Computed values

| compound | symmetry | functional | result |
|---|---|---|---|
| MgBe<sub>2</sub>Zn<sub>2</sub>S<sub>5</sub> | R3m | SevenNet-l3i5 (machine-learned potential) | G<sub>VRH</sub> 30.30 GPa; E<sub>VRH</sub> 80.31 GPa; stiffness matrix element C11 121.5 GPa; stiffness matrix element C12 54.09 GPa; stiffness matrix element C13 46.39 GPa; stiffness matrix element C33 154.5 GPa |
| V<sub>2</sub>CrMn | P4/mmm | DFT-LDA | Debye temperature Θ<sub>D</sub> from the average sound velocity 569.1 K |